Calculated properties

We ran HSE06-D3(BJ)//r2SCAN+rVV10 on the reaction Y-O-H* + Ti(OMe)4 → Y-O-Ti(OMe)3* + MeOH (next cycle's ligand exchange; following O-H* + YCp3 → O-Y(C5H5)2* + CpH and then O-Y(C5H5)2* + H2O → O-Y(C5H5)(OH)* + CpH and then O-Y(C5H5)(OH)* + H2O → O-Y(OH)2* + CpH; the grafted Y is bonded to three O and one OH of the surface) on α-cristobalite SiO2(101) with a single-silanol surface concentration of 4.9 × 10¹⁴ cm⁻² (1.63 nm² cell) (remark: r2SCAN+rVV10 missed its lab check on barriers; a surface group had already gained or lost an atom, unlike in the equation; the reference surface relaxed to a lower form; the starting fragment isn't quite the equation's) and found that its activation barrier (from the adsorbed state) is 0.90 eV, its transition-state energy (relative to the separated reactants) is -1.32 eV, its reverse barrier (from the adsorbed products) is 0.23 eV and its overall barrier (largest rise from any state to a later one, desorption included) is 1.14 eV.
We ran r2SCAN+rVV10 on the etch step (*N)2(*NH)SiF + HF(g) + H2O(g) → (*N)(*NH)SiF2 + *NH + H2O(g) (HF breaking the Si-N back bond (to *N), with H2O as the proton's relay) on amorphous Si3N4 with 4.3 F and 4.3 NH per nm² (at the Si that starts bonded to F at 1.59, N at 1.69, N at 1.80 and N at 1.84 Å, whose 1.80 Å bond breaks, 1.16 nm² cell) (remark: this method missed its lab check on barriers; a lower path may exist; its edge-sharing tetrahedra may be unusually reactive; one patch of a glass that a learned potential made; one site of one small amorphous model; the surface is metastable, as it has a lower form) and found that its activation barrier (from the adsorbed state) is 1.12 eV, its transition-state energy (relative to the separated reactants) is -0.12 eV and its reverse barrier (from the adsorbed products) is 0.80 eV.
We ran r2SCAN+rVV10 on the etch step (*Ge)GeH3 + HCl(g) → *GeH + GeH3Cl(g) (HCl breaking the last Ge-Ge back bond) on hydrogen-terminated germanium (111) with one Ge-H bond per top-layer atom (1.25 nm² cell) (remark: this method missed its lab check on barriers) and found that its activation barrier (from the adsorbed state) is 1.51 eV, its transition-state energy (relative to the separated reactants) is 1.38 eV, its reverse barrier (from the adsorbed products) is 1.65 eV and its overall barrier (largest rise from any state to a later one, desorption included) is 1.51 eV.
When the reaction O-H* + HfCl4 → O-HfCl3* + HCl (first ligand exchange) on chlorinated α-Al2O3(0001), 5.1 Cl (terminal) and 5.1 OH (bridging) per square nanometre (1.37 nm² cell) is calculated with RPBE//r2SCAN+rVV10 (remark: r2SCAN+rVV10 missed its lab check on barriers), the activation barrier (from the adsorbed state) is 2.95 eV, the transition-state energy (relative to the separated reactants) is 3.90 eV and the reverse barrier (from an intermediate) is 0.48 eV.